Simulation summary

| Crystal | Case | Method | Remark | ⁶⁷Zn quadrupolar coupling constant C_Q [MHz] | EFG asymmetry parameter η |
|---|---|---|---|---|---|
| Ga-Zn-O in the amorphous phase (Ga:Zn at. ratio 1:1) | Zn atom (bonded to 4 O; 3.89 Å from the defect) at interstitial H (charge +1; as a hydroxyl; nearest metals Ga at 2.4 Å, Zn at 2.7 Å, Ga at 2.8 Å, Zn at 2.8 Å and Ga at 3.4 Å) | r2SCAN | such values missed their lab check; a learned potential made the glass; the sign means little, as η is near 1 | -22.9 | 0.91 |
| amorphous oxide with a metal composition of In:Ga:Zn = 1:1:4 | Zn atom (bonded to 4 O; 3.23 Å from the defect) at interstitial H (charge -1; as a hydroxyl; nearest metals Ga at 2.4 Å, Ga at 2.6 Å, Ga at 2.6 Å, Zn at 2.7 Å and Zn at 2.8 Å) | r2SCAN | such values missed their lab check; a learned potential made the glass; it may ionize in a larger cell; metals trap two of the electrons, and in HSE06 such forms are almost never as stable as charge +1; includes a lasting rearrangement of the glass | -8.4 | 0.80 |